Relaxed structures from a DFT study of interstitial Ni in InAl3P4 (P-43m)

They can include metastable forms and reference structures, such as a clean host or a free molecule. Learned potentials proposed many of the starting structures, and made any amorphous part.

A periodic cell (Al18In6NiP24, charge +4), relaxed in r2SCAN with forces of up to 0.20 eV/Å left:
49
Lattice="-5.5794 -5.5794 5.5794 -5.5794 5.5794 5.5794 -5.5794 0 -11.1589" pbc="T T T"
P -7.023 -1.44 -9.651
P -7.086 1.414 -6.983
Al -8.379 -2.799 -5.699
In -5.483 0.03 -5.66
Al -8.406 2.768 -5.56
P -7.011 -1.514 -4.109
P -9.728 1.43 -4.132
P -9.664 -4.035 -4.038
Al -11.342 -2.81 -2.805
Ni -8.378 -2.673 -2.775
Al -2.768 0.013 -2.772
Al -8.367 0.052 -2.795
Al -11.145 2.768 -2.802
Al -5.603 2.773 -2.778
P -7.078 -4.037 -1.531
P -9.751 -1.492 -1.451
P -15.253 -1.444 -1.452
P -12.605 1.436 -1.491
P -4.079 -1.43 -1.431
P -7.018 1.431 -1.445
P -9.698 4.071 -1.448
In -5.563 -0.005 0.015
Al -8.335 2.766 -0.01
Al -8.363 -2.801 0.11
In -11.25 0.028 0.066
P -12.626 -1.498 1.45
P -9.659 1.414 1.412
P -7.06 4.144 1.445
P -9.728 -4.145 1.492
P -7.023 -1.439 1.463
P -4.133 1.466 1.452
Al -5.581 -2.77 2.786
Al -13.951 -0.115 2.79
Al -8.345 0.004 2.794
Al -2.821 0.01 2.783
Al -10.971 2.772 2.801
Al -5.583 2.792 2.786
P -7.031 -4.072 4.131
P -9.71 -1.455 4.073
P -4.141 -1.439 4.112
P -7.036 1.469 4.123
In -5.695 5.478 5.469
Al -8.406 -2.781 5.58
In -5.6 -0.001 5.555
Al -8.33 2.805 5.583
In -11.032 -0.098 5.671
P -7.077 -1.43 7.004
P -9.705 1.508 7.028
Al -8.387 0.009 8.345

A periodic cell (Al18In6NiP24), relaxed in r2SCAN with forces of up to 0.11 eV/Å left:
49
Lattice="-5.5794 -5.5794 5.5794 -5.5794 5.5794 5.5794 -5.5794 0 -11.1589" pbc="T T T"
P -7.025 1.439 -7.055
P -9.67 -1.487 -7.046
In -5.506 -0.008 -5.666
Al -8.336 -2.823 -5.589
Al -8.348 2.764 -5.588
P -9.745 -4.175 -4.175
P -6.984 -1.413 -4.173
P -9.694 1.437 -4.146
Ni -8.118 -3.034 -3.047
Al -11.154 -2.823 -2.83
Al -13.924 -0.011 -2.811
Al -8.335 -0.001 -2.825
Al -2.781 -0.02 -2.809
Al -11.141 2.769 -2.81
Al -5.57 2.763 -2.809
P -9.641 -1.518 -1.515
P -4.11 -1.487 -1.485
P -12.584 1.429 -1.474
P -7.015 1.437 -1.464
P -9.651 4.093 -1.507
P -6.992 -4.171 -1.412
Al -8.332 -2.82 0.004
In -11.118 -0.045 -0.042
In -5.558 -0.033 -0.026
Al -8.351 2.768 -0.015
P -9.693 -4.144 1.44
P -12.584 -1.478 1.426
P -7.011 -1.469 1.449
P -9.688 1.429 1.428
P -4.104 1.425 1.431
P -7.023 4.097 1.447
Al -13.91 -0.008 2.748
Al -5.556 -2.808 2.778
Al -8.348 -0.01 2.767
Al -2.773 -0.024 2.774
Al -11.149 2.76 2.76
Al -5.559 2.754 2.764
P -7.019 -4.146 4.097
P -9.663 -1.498 4.085
P -7.015 1.434 4.108
P -4.083 4.08 4.082
In -5.583 5.498 5.507
Al -8.343 -2.82 5.564
In -11.095 -0.08 5.578
In -5.555 -0.03 5.552
Al -8.358 2.765 5.557
P -7.021 -1.469 7.011
P -9.687 1.436 7.018
P -7.026 4.094 7.019

A periodic cell (Al18In6NiP24, charge -2), relaxed in r2SCAN:
49
Lattice="-5.5794 -5.5794 5.5794 -5.5794 5.5794 5.5794 -5.5794 0 -11.1589" pbc="T T T"
P -7.016 1.399 -7.062
Al -8.294 -2.867 -5.682
In -5.602 -0.056 -5.556
In -11.129 -0.04 -5.587
Al -8.344 2.685 -5.605
P -9.721 -4.073 -4.08
P -7.092 -1.432 -4.072
P -9.705 1.425 -4.138
Ni -7.505 -3.652 -3.649
Al -11.133 2.778 -2.852
Al -2.74 -0.025 -2.815
Al -5.555 2.677 -2.816
Al -11.144 -2.747 -2.73
Al -8.438 -0.015 -2.714
P -12.616 1.434 -1.664
P -15.237 -1.477 -1.472
P -4.091 -1.463 -1.478
P -9.699 4.082 -1.455
P -7.104 -4.077 -1.442
P -7.012 1.423 -1.444
P -9.857 -1.333 -1.311
Al -8.444 -2.747 -0.021
In -16.661 0.023 -0.009
In -5.571 -0.041 -0.01
Al -8.3 2.782 -0.017
In -11.573 0.414 0.412
P -9.673 -4.184 1.439
P -7.002 -1.5 1.448
P -4.108 1.433 1.428
P -6.966 4.136 1.425
P -12.61 -1.657 1.453
P -9.503 1.445 1.464
Al -13.909 -0.1 2.738
Al -2.763 -0.025 2.749
Al -11.061 2.724 2.723
Al -5.546 -2.81 2.759
Al -8.28 -0.04 2.787
Al -5.545 2.786 2.773
P -6.998 -4.143 4.099
P -9.686 -1.486 4.075
P -4.097 -1.475 4.089
P -6.985 1.441 4.125
Al -8.358 -2.815 5.538
In -11.159 0.024 5.477
Al -8.336 2.793 5.551
P -7.035 -1.499 6.985
P -9.696 1.442 6.969
P -6.999 4.135 6.98
Al -8.368 -0.043 8.269

A periodic cell (Al18In6NiP24, charge -1, atomic moments summing to 0.2 μB), relaxed in r2SCAN with forces of up to 0.14 eV/Å left:
49
Lattice="-5.5794 -5.5794 5.5794 -5.5794 5.5794 5.5794 -5.5794 0 -11.1589" pbc="T T T"
P -7.032 1.438 -7.064
P -9.658 4.077 -7.074
P -9.673 -1.486 -7.041
In -5.507 0.019 -5.662
Al -8.332 -2.827 -5.585
Al -8.338 2.758 -5.583
P -9.753 -4.181 -4.175
P -6.988 -1.401 -4.172
P -9.702 1.445 -4.148
Ni -8.041 -3.112 -3.116
Al -11.145 -2.829 -2.822
Al -8.332 0.024 -2.828
Al -2.772 -0.025 -2.795
Al -11.143 2.762 -2.799
Al -5.576 2.758 -2.819
P -9.635 -1.51 -1.522
P -4.119 -1.484 -1.488
P -12.599 1.427 -1.477
P -7.014 1.446 -1.456
P -9.659 4.095 -1.499
P -6.991 -4.179 -1.407
In -11.108 -0.018 -0.052
Al -8.337 -2.826 -0.008
In -5.556 -0.035 -0.02
Al -8.362 2.762 -0.013
P -9.683 -4.142 1.447
P -12.575 -1.469 1.416
P -7.017 -1.469 1.446
P -9.682 1.423 1.443
P -4.108 1.435 1.431
P -7.031 4.096 1.451
Al -13.911 -0.01 2.749
Al -5.559 -2.792 2.777
Al -8.337 -0.019 2.782
Al -2.789 -0.029 2.766
Al -11.154 2.75 2.753
Al -5.563 2.772 2.769
P -7.015 -4.143 4.102
P -9.664 -1.503 4.083
P -7.017 1.443 4.114
In -5.591 5.48 5.506
Al -8.341 -2.805 5.566
In -11.09 -0.095 5.587
In -5.563 -0.034 5.553
Al -8.365 2.785 5.558
P -7.02 -1.469 7.019
P -9.691 1.44 7.016
P -7.033 4.092 7.028
Al -8.358 -0.018 8.338

A periodic cell (Al18In6NiP24, charge +1, atomic moments summing to 0.8 μB), relaxed in r2SCAN with forces of up to 0.12 eV/Å left:
49
Lattice="-5.5794 -5.5794 5.5794 -5.5794 5.5794 5.5794 -5.5794 0 -11.1589" pbc="T T T"
P -7.067 1.411 -7.032
In -5.502 0.004 -5.66
Al -8.342 -2.811 -5.636
Al -8.389 2.761 -5.59
P -9.78 -4.159 -4.155
P -7.028 -1.433 -4.163
P -9.724 1.43 -4.147
Ni -8.175 -3.044 -3.031
Al -11.221 -2.819 -2.804
Al -8.374 0.008 -2.812
Al -2.792 -0.026 -2.809
Al -11.17 2.766 -2.826
Al -5.598 2.763 -2.801
P -9.681 -1.526 -1.508
P -4.126 -1.484 -1.483
P -12.603 1.421 -1.485
P -7.036 1.429 -1.465
P -9.688 4.082 -1.505
P -7.031 -4.164 -1.419
Al -8.368 -2.813 0.025
In -11.149 -0.037 -0.037
In -5.575 -0.031 -0.023
Al -8.36 2.769 -0.025
P -12.603 -1.49 1.413
P -7.03 -1.468 1.443
P -9.699 1.424 1.415
P -4.127 1.426 1.43
P -7.04 4.112 1.426
P -9.714 -4.148 1.461
Al -5.585 -2.811 2.77
Al -13.912 -0.052 2.755
Al -8.361 -0.01 2.765
Al -2.807 -0.029 2.767
Al -11.124 2.755 2.755
Al -5.579 2.761 2.755
P -7.047 -4.139 4.093
P -9.685 -1.494 4.073
P -4.13 -1.488 4.108
P -7.032 1.437 4.097
P -4.109 4.086 4.081
Al -8.361 2.77 5.547
In -5.617 5.505 5.487
Al -8.376 -2.821 5.56
In -11.068 -0.073 5.595
In -5.589 -0.029 5.552
P -7.054 -1.473 7.007
P -9.691 1.46 7.02
P -7.043 4.108 7.016
Al -8.373 -0.016 8.341

A periodic cell (Al18In6NiP24, charge +3, atomic moments summing to 2.1 μB), relaxed in r2SCAN:
49
Lattice="-5.5794 -5.5794 5.5794 -5.5794 5.5794 5.5794 -5.5794 0 -11.1589" pbc="T T T"
P -7.075 1.401 -7.047
Al -8.367 -2.817 -5.712
In -5.503 0.036 -5.678
Al -8.391 2.756 -5.609
P -9.719 1.424 -4.17
P -9.687 -4.148 -4.133
P -7.033 -1.509 -4.142
Al -11.276 -2.821 -2.823
Ni -8.371 -2.81 -2.833
Al -2.768 -0.032 -2.801
Al -8.362 0.065 -2.821
Al -11.153 2.757 -2.839
Al -5.576 2.758 -2.803
P -7.05 -4.143 -1.508
P -9.689 -1.514 -1.496
P -4.092 -1.474 -1.464
P -12.602 1.408 -1.523
P -7.009 1.425 -1.468
P -9.711 4.051 -1.467
In -11.223 0.037 0.031
In -5.56 -0.032 -0.022
Al -8.335 2.757 -0.027
Al -8.36 -2.82 0.075
P -12.597 -1.523 1.406
P -7.01 -1.473 1.437
P -9.653 1.402 1.408
P -4.125 1.432 1.426
P -7.043 4.106 1.428
P -9.711 -4.175 1.465
Al -2.812 -0.032 2.745
Al -5.576 -2.821 2.76
Al -13.945 -0.14 2.761
Al -8.337 -0.03 2.773
Al -11.034 2.757 2.764
Al -5.578 2.757 2.757
P -7.036 -4.123 4.098
P -9.694 -1.48 4.068
P -4.138 -1.477 4.081
P -7.025 1.433 4.095
P -4.104 4.098 4.087
In -5.587 -0.031 5.535
Al -8.34 2.757 5.55
In -5.661 5.476 5.465
Al -8.388 -2.821 5.554
In -11.066 -0.1 5.624
P -7.054 -1.47 6.982
P -9.695 1.454 7.003
P -7.032 4.103 7.029
Al -8.381 -0.032 8.32

A periodic cell (Al18In6NiP24, charge +1, atomic moments summing to 0.8 μB), relaxed in r2SCAN with forces of up to 0.16 eV/Å left:
49
Lattice="-5.5794 -5.5794 5.5794 -5.5794 5.5794 5.5794 -5.5794 0 -11.1589" pbc="T T T"
P -7.032 -1.427 -9.703
P -7.067 1.439 -7.022
In -11.154 -5.549 -5.575
Al -8.388 -2.77 -5.623
In -5.503 0.061 -5.614
Al -8.395 2.793 -5.589
P -7.039 -1.422 -4.184
P -9.686 -4.076 -4.093
P -9.731 1.464 -4.13
Al -11.229 -2.787 -2.796
Al -5.54 -2.761 -2.763
Al -2.779 0.024 -2.783
Al -8.358 0.058 -2.797
Al -11.181 2.797 -2.799
Ni -8.099 -2.479 -2.483
P -9.792 -1.442 -1.451
P -4.12 -1.426 -1.451
P -12.625 1.461 -1.467
P -9.716 4.109 -1.466
P -7.035 -4.175 -1.434
P -7.035 1.476 -1.443
Al -8.337 -2.768 0.044
In -5.572 0.027 0.001
Al -8.368 2.81 -0.004
In -11.198 0.066 0.054
P -12.63 -1.461 1.44
P -7.046 4.154 1.445
P -9.699 -4.09 1.478
P -7.027 -1.416 1.461
P -9.699 1.487 1.464
P -4.129 1.482 1.462
Al -11.181 -2.769 2.793
Al -5.596 -2.772 2.791
Al -13.961 -0.026 2.783
Al -8.369 0.026 2.793
Al -2.813 0.002 2.779
Al -5.591 2.809 2.788
P -7.036 -4.103 4.128
P -9.705 -1.445 4.099
P -4.149 -1.438 4.112
P -7.043 1.479 4.123
Al -8.386 -2.782 5.57
In -11.07 -0.011 5.635
In -5.602 0.008 5.572
Al -8.354 2.822 5.576
P -7.066 -1.443 7.02
P -9.681 1.508 7.051
Al -8.382 0.004 8.369
P -9.717 -1.44 9.703

A periodic cell (Al18In6NiP24), relaxed in r2SCAN:
49
Lattice="-5.5794 -5.5794 5.5794 -5.5794 5.5794 5.5794 -5.5794 0 -11.1589" pbc="T T T"
Al -8.372 -0.004 -8.364
P -9.706 -1.456 -7.029
P -7.041 1.463 -7.043
Al -8.374 -2.786 -5.567
In -5.55 0.028 -5.615
Al -8.371 2.785 -5.574
P -9.727 -4.146 -4.143
P -7.019 -1.426 -4.149
P -9.709 1.453 -4.125
Al -11.155 -2.787 -2.797
Ni -8.337 -2.817 -2.788
Al -5.601 -2.788 -2.786
Al -13.944 0.002 -2.785
Al -8.37 -0.003 -2.794
Al -2.801 -0.001 -2.792
Al -11.159 2.784 -2.788
Al -5.588 2.784 -2.789
P -4.135 -1.457 -1.46
P -12.62 1.462 -1.452
P -7.038 1.451 -1.454
P -9.698 4.12 -1.465
P -7.015 -4.157 -1.424
P -9.721 -1.441 -1.447
Al -8.365 -2.788 -0.009
In -11.181 0.021 0.027
In -5.577 0.005 0.001
Al -8.374 2.785 -0.004
P -7.036 -1.454 1.448
P -9.701 -4.115 1.456
P -12.621 -1.461 1.46
P -9.706 1.465 1.464
P -4.121 1.457 1.46
P -7.048 4.114 1.463
Al -5.582 -2.784 2.79
Al -13.948 0.004 2.788
Al -8.372 -0.001 2.783
Al -5.584 2.782 2.79
P -7.043 -4.119 4.115
P -9.696 -1.468 4.115
P -7.043 1.455 4.121
P -4.117 4.113 4.115
In -5.61 5.546 5.549
Al -8.365 -2.792 5.583
In -11.126 -0.038 5.612
In -5.584 0.004 5.577
Al -8.377 2.791 5.573
P -7.036 -1.452 7.034
P -9.698 1.464 7.043
P -7.044 4.113 7.043

A periodic cell (Al18In6NiP24), relaxed in r2SCAN with forces of up to 0.11 eV/Å left:
49
Lattice="-5.5794 -5.5794 5.5794 -5.5794 5.5794 5.5794 -5.5794 0 -11.1589" pbc="T T T"
P -7.041 1.44 -7.071
Al -8.361 -2.789 -5.634
In -5.537 0.035 -5.622
Al -8.365 2.78 -5.618
P -7.011 -1.452 -4.214
P -9.694 1.451 -4.153
P -9.687 -4.113 -4.146
Al -11.187 -2.791 -2.827
Al -8.355 0.024 -2.809
Al -2.769 0.003 -2.812
Al -11.156 2.778 -2.82
Ni -7.921 -2.336 -2.355
P -7.021 -4.181 -1.477
P -9.77 -1.456 -1.475
P -4.091 -1.446 -1.473
P -12.608 1.441 -1.49
P -7.024 1.478 -1.477
P -9.705 4.11 -1.486
Al -8.359 -2.777 0.004
In -11.157 0.035 0.009
In -5.587 -0.011 -0.042
Al -8.358 2.802 -0.026
P -9.688 -4.118 1.443
P -12.612 -1.465 1.414
P -7.026 -1.445 1.446
P -4.127 1.449 1.42
P -9.681 1.466 1.438
P -7.022 4.132 1.428
Al -11.156 -2.78 2.761
Al -5.578 -2.785 2.766
Al -13.946 -0.027 2.758
Al -8.354 0.008 2.774
Al -2.796 -0.007 2.756
Al -11.119 2.805 2.775
Al -5.575 2.783 2.76
P -7.023 -4.124 4.1
P -4.125 -1.459 4.088
P -9.696 -1.45 4.089
P -7.023 1.457 4.111
Al -8.375 -2.798 5.542
In -11.112 0.001 5.583
In -5.567 -0.008 5.554
Al -8.348 2.798 5.559
P -7.046 -1.458 6.986
P -9.68 1.47 7.023
P -7.023 4.128 7.015
Al -8.358 -0.012 8.341
P -9.699 -1.461 9.67
In -11.146 -0.003 11.133

A periodic cell (Al18In6NiP24, charge -1, atomic moments summing to 0.2 μB), relaxed in r2SCAN with forces of up to 0.12 eV/Å left:
49
Lattice="-5.5794 -5.5794 5.5794 -5.5794 5.5794 5.5794 -5.5794 0 -11.1589" pbc="T T T"
P -9.664 -1.465 -7.029
P -7.04 1.438 -7.032
Al -8.355 -2.808 -5.566
In -5.575 -0.011 -5.588
Al -8.397 2.756 -5.592
P -9.738 1.421 -4.154
P -9.705 -4.129 -4.118
P -12.618 -1.462 -4.085
P -7.037 -1.463 -4.127
Al -11.162 -2.811 -2.775
Al -2.801 -0.061 -2.797
Al -13.953 -0.005 -2.783
Al -8.398 -0.012 -2.808
Al -11.169 2.756 -2.807
Al -5.629 2.759 -2.81
P -7.041 -4.16 -1.472
P -9.716 -1.473 -1.462
P -4.15 -1.48 -1.459
P -7.072 1.425 -1.471
P -9.718 4.1 -1.48
P -12.618 1.445 -1.449
Al -8.379 -2.818 -0.033
In -16.732 -0.001 0.004
In -11.168 -0.018 -0.004
In -5.582 -0.002 -0.014
Al -8.393 2.767 -0.025
P -12.644 -1.482 1.428
P -7.044 -1.48 1.399
P -9.721 1.442 1.446
P -7.053 4.1 1.425
P -9.706 -4.141 1.454
P -1.46 -1.452 1.453
P -4.14 1.441 1.459
Al -5.53 -2.782 2.794
Al -13.954 -0.018 2.778
Al -8.369 0.028 2.799
Al -2.791 -0.006 2.785
Al -11.18 2.768 2.782
Al -5.594 2.807 2.781
Ni -7.8 -2.191 3.385
P -7.051 -4.184 4.104
P -9.782 -1.484 4.109
P -7.039 1.489 4.125
P -4.135 4.122 4.112
In -5.634 -0.058 5.527
Al -8.376 -2.78 5.629
In -11.161 -0.005 5.593
Al -8.37 2.811 5.576
P -9.692 1.447 7.028

A periodic cell (Al18In6NiP24, charge -1, atomic moments summing to 0.2 μB), relaxed in r2SCAN with forces of up to 0.13 eV/Å left:
49
Lattice="-5.5794 -5.5794 5.5794 -5.5794 5.5794 5.5794 -5.5794 0 -11.1589" pbc="T T T"
P -7.018 1.424 -7.057
Al -8.371 2.772 -5.651
Al -8.372 -2.774 -5.585
In -5.57 -0.026 -5.59
In -11.065 5.459 -5.493
P -9.703 -4.081 -4.129
P -7.011 -1.486 -4.13
P -9.686 1.388 -4.112
Ni -9.105 3.502 -3.511
Al -11.154 -2.774 -2.791
Al -8.366 -0.067 -2.79
Al -2.759 -0.018 -2.772
Al -5.552 2.739 -2.778
Al -11.236 2.779 -2.801
P -4.126 -1.479 -1.472
P -7.038 1.414 -1.452
P -7.022 -4.143 -1.445
P -9.696 -1.489 -1.426
P -12.637 1.423 -1.449
P -9.693 4.075 -1.42
Al -8.357 -2.824 0.024
In -11.179 -0.035 -0.003
In -5.582 -0.034 -0.004
Al -8.369 2.742 0.021
P -1.527 -1.48 1.442
P -4.133 1.429 1.445
P -7.035 4.094 1.449
P -9.677 -4.17 1.465
P -12.58 -1.506 1.479
P -7.025 -1.49 1.474
P -9.706 1.403 1.466
Al -5.583 -2.841 2.808
Al -13.957 0.042 2.783
Al -8.373 -0.033 2.797
Al -2.808 -0.017 2.784
Al -11.146 2.755 2.783
Al -5.596 2.755 2.763
P -9.679 -1.505 4.139
P -4.129 -1.467 4.117
P -7.046 1.435 4.117
P -4.124 4.091 4.057
P -6.984 -4.195 4.172
Al -8.342 -2.844 5.581
In -11.154 -0.042 5.57
In -5.586 -0.015 5.572
Al -8.402 2.758 5.558
P -7.036 -1.465 7.035
P -9.718 1.429 7.022
Al -8.377 -0.017 8.349

A periodic cell (Al18In6NiP24), relaxed in r2SCAN with forces of up to 0.25 eV/Å left:
49
Lattice="-5.5794 -5.5794 5.5794 -5.5794 5.5794 5.5794 -5.5794 0 -11.1589" pbc="T T T"
P -7.045 1.447 -7.056
P -9.726 -1.438 -6.998
Al -8.387 -2.779 -5.572
In -5.593 -0.01 -5.606
Al -8.371 2.776 -5.592
P -12.555 4.156 -4.159
P -9.717 -4.137 -4.141
P -7.034 -1.456 -4.133
P -9.706 1.443 -4.142
Al -11.166 -2.802 -2.807
Al -8.372 -0.001 -2.806
Al -2.8 0.007 -2.82
Al -11.142 2.806 -2.817
P -7.066 -4.099 -1.499
P -9.719 -1.45 -1.483
P -4.123 -1.448 -1.485
P -12.661 1.494 -1.512
P -7.039 1.459 -1.479
P -9.695 4.121 -1.463
Al -8.391 -2.78 -0.022
In -11.192 0.012 -0.046
In -5.586 -0.012 -0.027
Al -8.37 2.78 -0.012
P -9.714 -4.127 1.423
P -12.621 -1.455 1.433
P -7.055 -1.451 1.43
P -9.723 1.451 1.424
P -4.134 1.45 1.426
P -7.044 4.114 1.445
Ni -3.112 -2.523 2.451
Al -5.589 -2.779 2.744
Al -11.162 -2.795 2.76
Al -13.962 -0.006 2.764
Al -8.388 0.004 2.763
Al -2.812 0 2.776
Al -11.152 2.796 2.768
Al -5.575 2.783 2.765
P -7.05 -4.104 4.079
P -9.706 -1.462 4.095
P -7.059 1.468 4.087
P -4.121 4.103 4.109
In -5.576 -5.55 5.503
In -11.231 -0.029 5.498
Al -8.379 -2.796 5.558
In -5.639 0.033 5.575
Al -8.378 2.801 5.554
P -7.042 -1.475 7.02
P -9.742 1.381 6.972
Al -8.391 -0.019 8.334

A periodic cell (Al18In6NiP24), relaxed in r2SCAN with forces of up to 0.13 eV/Å left:
49
Lattice="-5.5794 -5.5794 5.5794 -5.5794 5.5794 5.5794 -5.5794 0 -11.1589" pbc="T T T"
P -7.039 1.493 -7.054
P -9.698 -1.428 -7.038
Al -8.349 -2.734 -5.564
In -5.513 0.083 -5.635
Al -8.367 2.814 -5.586
P -6.977 -1.372 -4.191
P -9.695 -4.086 -4.113
P -9.698 1.478 -4.131
Al -5.595 -2.751 -2.799
Al -11.169 -2.746 -2.797
Ni -8.24 -2.643 -2.777
Al -8.358 0.015 -2.81
Al -2.786 0.031 -2.799
Al -11.157 2.81 -2.802
P -9.733 -1.412 -1.45
P -4.125 -1.422 -1.469
P -12.622 1.494 -1.463
P -7.034 1.478 -1.468
P -9.692 4.137 -1.475
P -7.024 -4.128 -1.446
Al -8.358 -2.746 -0.024
In -5.567 0.042 -0.012
In -11.173 0.072 0.017
Al -8.362 2.814 -0.012
P -12.609 -1.43 1.441
P -7.025 -1.416 1.437
P -1.446 -1.424 1.446
P -7.034 4.152 1.447
P -9.678 -4.072 1.452
P -9.698 1.5 1.459
P -4.111 1.49 1.453
Al -11.163 -2.764 2.78
Al -5.575 -2.749 2.778
Al -13.937 0.019 2.783
Al -8.366 0.031 2.772
Al -2.787 0.022 2.784
Al -5.575 2.818 2.781
P -7.032 -4.084 4.108
P -9.694 -1.433 4.103
P -7.037 1.49 4.108
In -5.577 -5.546 5.558
Al -8.362 -2.758 5.571
In -11.115 0.011 5.599
In -5.575 0.039 5.56
Al -8.362 2.831 5.562
P -7.032 -1.414 7.017
P -9.685 1.504 7.033
Al -8.363 0.033 8.362
P -9.693 -1.427 9.692

A periodic cell (Al18In6NiP24, charge -1, atomic moments summing to 0.2 μB), relaxed in r2SCAN with forces of up to 0.18 eV/Å left:
49
Lattice="-5.5794 -5.5794 5.5794 -5.5794 5.5794 5.5794 -5.5794 0 -11.1589" pbc="T T T"
Al -8.348 -0.029 -8.357
P -7.009 1.406 -7.03
Al -8.351 -2.74 -5.574
In -11.132 0.035 -5.59
In -11.142 -5.546 -5.535
In -5.53 0.02 -5.539
Al -8.358 2.822 -5.51
P -9.669 -4.088 -4.114
P -7.016 -1.431 -4.111
P -9.702 1.472 -4.099
Al -11.101 -2.733 -2.784
Al -13.936 0.045 -2.769
Al -8.351 0.019 -2.784
Al -2.769 0.011 -2.781
Al -11.157 2.836 -2.783
Ni -13.359 -2.228 -2.18
P -4.127 -1.438 -1.462
P -9.692 4.144 -1.451
P -7.02 -4.107 -1.439
P -9.648 -1.436 -1.435
P -12.605 1.51 -1.449
P -7.027 1.471 -1.446
Al -8.33 -2.779 0.025
In -11.194 -0.022 -0.038
In -5.555 0.042 0.014
Al -8.376 2.781 0.004
P -9.726 1.449 1.437
P -7.041 4.133 1.437
P -9.672 -4.089 1.486
P -12.598 -1.432 1.506
P -7.017 -1.426 1.465
P -4.093 1.479 1.483
Al -11.144 -2.781 2.817
Al -5.586 -2.781 2.79
Al -13.938 0.026 2.811
Al -8.376 0.026 2.783
Al -11.146 2.784 2.792
Al -5.602 2.804 2.782
P -7.018 -4.127 4.125
P -4.131 -1.455 4.125
P -9.695 -1.44 4.125
P -7.043 1.463 4.116
P -4.173 4.144 4.122
Al -8.368 -2.793 5.557
In -11.14 0.021 5.59
Al -8.377 2.799 5.558
P -7.039 -1.438 6.983
P -9.696 1.482 7.039
P -7.038 4.122 7.015

A periodic cell (Al18In6NiP24, charge -1, atomic moments summing to 0.2 μB), relaxed in r2SCAN with forces of up to 0.11 eV/Å left:
49
Lattice="-5.5794 -5.5794 5.5794 -5.5794 5.5794 5.5794 -5.5794 0 -11.1589" pbc="T T T"
Al -8.345 -0.027 -8.333
P -9.702 -1.447 -6.989
P -7.027 1.438 -7.017
P -9.705 4.097 -7.019
Al -8.343 -2.731 -5.531
In -11.158 0.002 -5.531
In -5.559 0.023 -5.544
Al -8.348 2.809 -5.456
P -9.653 -4.13 -4.101
P -12.601 -1.473 -4.1
P -7.006 -1.424 -4.075
P -9.703 1.452 -4.066
P -12.597 4.127 -4.12
Al -2.766 -0.001 -2.759
Al -11.138 2.844 -2.754
Al -11.045 -2.779 -2.745
Al -8.331 0.018 -2.741
Al -13.921 0.086 -2.743
Al -5.543 2.784 -2.717
Ni -13.132 -1.981 -1.963
P -7 -4.115 -1.397
P -9.597 -1.462 -1.408
P -4.108 -1.463 -1.442
P -7.012 1.462 -1.398
P -12.602 1.553 -1.421
P -9.679 4.148 -1.415
In -11.281 -0.135 -0.1
In -16.691 -0.005 0.028
In -5.553 -0.006 0.035
Al -8.39 2.762 0.046
Al -8.312 -2.787 0.07
P -9.762 1.393 1.429
P -9.676 -4.113 1.504
P -7.006 -1.441 1.514
P -4.101 1.446 1.49
P -7.038 4.105 1.478
P -12.594 -1.456 1.581
Al -5.567 -2.786 2.836
Al -8.388 0.018 2.803
Al -11.134 2.767 2.801
Al -5.583 2.772 2.817
Al -13.918 0.018 2.857
P -7.043 1.443 4.15
P -7.01 -4.14 4.154
P -9.673 -1.458 4.167
Al -8.343 -2.803 5.608
In -11.141 -0.017 5.619
Al -8.358 2.789 5.595
P -9.702 1.471 7.061

A periodic cell (Al18In6NiP24, charge -2), relaxed in r2SCAN with forces of up to 0.21 eV/Å left:
49
Lattice="-5.5794 -5.5794 5.5794 -5.5794 5.5794 5.5794 -5.5794 0 -11.1589" pbc="T T T"
P -7.021 1.434 -7.064
P -9.677 -1.482 -7.043
In -5.51 0.023 -5.653
Al -8.332 -2.831 -5.577
Al -8.33 2.753 -5.588
P -9.755 -4.184 -4.173
P -6.996 -1.399 -4.166
P -9.7 1.453 -4.15
Ni -8.029 -3.135 -3.129
Al -11.133 -2.833 -2.82
Al -8.331 0.041 -2.829
Al -2.77 -0.03 -2.792
Al -11.143 2.758 -2.796
Al -5.572 2.755 -2.826
P -9.634 -1.503 -1.524
P -4.12 -1.482 -1.483
P -12.605 1.429 -1.476
P -7.014 1.455 -1.457
P -9.663 4.093 -1.497
P -6.991 -4.182 -1.405
Al -8.337 -2.829 -0.021
In -11.111 0.001 -0.049
In -5.555 -0.036 -0.02
Al -8.367 2.758 -0.015
P -9.678 -4.141 1.438
P -12.572 -1.474 1.412
P -7.015 -1.464 1.444
P -9.683 1.424 1.447
P -4.106 1.432 1.429
P -7.03 4.098 1.454
Al -13.91 -0.006 2.747
Al -11.163 2.746 2.75
Al -5.562 -2.785 2.777
Al -8.333 -0.025 2.786
Al -2.791 -0.032 2.764
Al -5.563 2.78 2.768
P -7.016 -4.151 4.103
P -9.662 -1.498 4.092
P -7.015 1.439 4.115
P -4.088 4.079 4.085
In -5.596 5.474 5.505
Al -8.339 -2.796 5.566
In -11.089 -0.101 5.595
In -5.564 -0.037 5.553
Al -8.367 2.792 5.558
P -7.019 -1.465 7.018
P -9.69 1.434 7.019
P -7.039 4.094 7.025
Al -8.363 -0.027 8.336
